Computed values

According to OFR2, the (101) surface of Ta5Nb4Pt (P4/mmm) (9.6 Å film) (remark: doubtful: it includes the strain energy of another functional's geometry) has a surface energy of 2.70 J/m².

According to PET-OMAD-S (machine-learned potential), La3B4(100) surface (Immm, #71) (4.8 Å film) has a surface energy of 1.33 J/m².